First-principles data

According to ωB97M-V//ωB97X-D3(BJ), the gas-phase dissociative ionization e⁻ + IrO2H2 → Ir(O)H2⁺ + O + 2 e⁻ (remark: not checked against measurements) has a thermodynamic threshold energy at 0 K of 13.72 eV.

According to rev-vdW-DF2 on r²SCAN+rVV10 geometries, the reaction Ta-O + NH3 → Ta-NH2 + H-O of one molecule with one Ta-O bond in amorphous Ta2O5 (at one 2.02 Å bond picked as typical, with the attacked Ta bonded to 6 O, and the leaving O to 2 Ta at an angle of 167° to the bond) (remark: barely checked against measurements; a learned potential made the glass; other bonds change too; probably about 0.2 eV too low, to judge by coupled cluster on molecules; the search is unsure in glasses with a metal; the attacked bond doesn't fully break; a higher saddle may lie on the way) has an energy of the transition state with respect to the separated reactants (free molecule and glass) of 1.84 eV.

At the RPBE//r²SCAN+rVV10 level, the reaction O-H* + Mo(NtBu)2(NMe2)2 → O-Mo(NtBu)2(NMe2)* + HNMe2 (first ligand exchange) on α-cristobalite SiO2(101) with single silanols (one OH per surface Si) at 4.9 per nm² (1.63 nm² cell) (remark: not checked against measurements) shows an adsorption energy before reaction (negative if bound) of 0.29 eV, an energy of reaction between isolated reactants and isolated products of -0.42 eV, an energy of the separated products relative to the separated reactants, at the best site found of -0.36 eV, an energy change from separated reactants to products still adsorbed on the surface of 0.54 eV and an E_des of the gaseous product of -0.95 eV.

According to one-shot HSE06 on r²SCAN+rVV10 orbitals and geometries, an unsupported (100) nanosheet comprising 8 cationic layers of antipolar Pbca-Hf0.5Zr0.5O2 (indexed on a 10.0 × 5.2 × 5.1 Å cell, Hf and Zr in alternate planes, bare) (remark: not checked against measurements) has a surface energy σ (mean of both faces) of 1.8 J/m², an E_rel (reference: bulk monoclinic P21/c) of 436.8 meV per cation and an energy of the uncleaved crystal above the bulk monoclinic phase (space group P21/c) of 54.8 meV per cation.

At the r²SCAN+rVV10 level, wurtzite AlN with Zn on 8.33% of the cation sites and Si on 8.33% of the cation sites ((0001) film at -1% biaxial strain, one quasi-random Al40Zn4Si4N48 cell, lowest unconstrained path found for polarization reversal in 48 formula units) (remark: not checked against measurements) shows a polarization switching barrier of 94.2 meV per formula unit.

At the RPBE//rev-vdW-DF2 level, the reaction Ta(N(CH3)2)2(NH)* → Ta(N(CH3)2)2N* + H* on N-terminated ε-TaN(10-11) shows a transition-state energy relative to the adsorbed reactant of 0.91 eV.

According to r²SCAN, InGaZnO4:Sb (R3m, 25% substitution on the In site, [Sb] = 3.1×10²¹ cm⁻³) (crystal with Ga and Zn in separate layers, periodic array of neutral dopants, at the undoped r2SCAN lattice, no spin-orbit coupling) (remark: not checked against measurements) has a theoretical mean energy of the in-gap impurity band above the valence band maximum of 1.57 eV, a theoretical bottom of the impurity band in the band gap, measured from the valence band maximum of 0.64 eV, a theoretical upper edge of the dopant-induced band in the gap with respect to the valence-band maximum of 1.85 eV, a filling fraction of the dopant-induced band in the gap of 100 %, a proportion of the impurity-induced gap states residing on antimony of 31 % and a weight of the in-gap impurity band on the neighbors of Sb of 56 %.

At the rev-vdW-DF2//r²SCAN+rVV10 level, the reaction H(surface) + 1/2 F2(g) → F(surface) + 1/2 H2(g) on partially F-substituted Si(111):H (one H per top Si atom, 5.2 H nm⁻² exchanged for F) (1.15 nm² cell) (remark: r2SCAN+rVV10 missed its lab check on metals) shows an average ΔE of reaction over the coverage range from zero to the present coverage of -3.66 eV.

At the DD-RSH-CAM + a hydrogenic model with r²SCAN's band mass level, a Na_i center in As2Se3 (arsenic selenide) (C2/m, No. 12) (remark: a lower state may be missing; this method missed its lab check) shows a (+/0) charge transition level above the VBM of 0.94 eV and a (+/0) charge transition level below the CBM of 0.00 eV.

According to HSE06 on r²SCAN geometries, a Zn atom (bonded to 4 O; 3.96 Å from the defect) at an O vacancy holding one H (charge +1; as H on metal; the missing O was bonded to 2 In and 2 Ga; nearest metals Ga at 1.8 Å, Ga at 2.1 Å, In at 2.5 Å, In at 2.5 Å and Zn at 3.2 Å) in amorphous multicomponent oxide with In, Ga and Zn cations in a mole ratio of 4:2:3 (remark: such values missed their lab check; a learned potential made the glass) has a ⁶⁷Zn quadrupole coupling constant (C_Q) of 21.4 MHz.

According to HSE06 on r²SCAN geometries, an O atom (bonded to 2 Ga and 1 Zn at 1.85 to 2.04 Å) in amorphous multicomponent oxide with In, Ga and Zn cations in a mole ratio of 1:4:1 (defect-free, quenched sample 1) (remark: such values missed their lab check; a learned potential made the glass) has a ¹⁷O C_Q of 5.11 MHz.

At the PBEsol level, a single Cu adatom at a close-packed step of Mo(110) shows a relative energy of the lower-edge step site (terrace = 0) of -0.595 eV.

At the RPBE level, BAs (boron arsenide) (F-43m, No. 216) (in shear on (111) along [11-2], other stresses relaxed) shows a true shear stress at a shear strain of 1.4% of 1.53 GPa, a true shear stress at a shear strain of 3.5% of 3.73 GPa, a true shear stress at a shear strain of 7% of 7.09 GPa, a true shear stress at a shear strain of 10.5% of 10.0 GPa, a true shear stress at a shear strain of 14% of 12.4 GPa and a true shear stress at a shear strain of 17.5% of 14.2 GPa.

At the rev-vdW-DF2 level, solid Al2(NHtBu)2Cl4 (molecular crystal, space group P21/c, 2 formula units per primitive cell, hypothetical packing copied from the Ga analogue) shows a crystal density of 1.427 g/cm^3, a lattice parameter along the unique axis of 11.748 Å and a lowest optical phonon frequency at q = 0 of 41 cm⁻¹.

According to RPBE on rescaled rev-vdW-DF2 geometries, substitutional In at the Ru site 1.3 Å below the Al-terminated RuAl(100) surface (remark: the same calculation in rev-vdW-DF2 missed its lab check on pure metals) has an E_subst for In replacing Ru, with μ(In) = E(InH3, gas) − (3/2)E(H2, gas) and μ(Ru) = E(solid Ru) per atom of 0.66 eV and an energy of segregation from the corresponding site 4.3 Å deep to this site (negative if favorable) of 1.15 eV.

According to r²SCAN, a Ga atom (bonded to 5 O; 3.04 Å from the defect) at an O vacancy holding two H (charge +2; as one H on metal and a hydroxyl; the missing O was bonded to 4 In; nearest metals In at 2.1 Å, In at 2.2 Å, In at 2.3 Å, In at 2.6 Å and In at 3.6 Å) in a-In-Ga-O (cation ratio In:Ga = 2:1) (remark: not checked against measurements; a learned potential made the glass; without the cell's charged background, about 0.2 eV higher per unit of positive charge; with the core hole its sign may differ) has an initial-state chemical shift of the Ga 1s binding energy from its mean in the defect-free film of -0.19 eV and a Ga 1s binding energy shift in the initial-state approximation, relative to the same atom without the defect of 0.15 eV.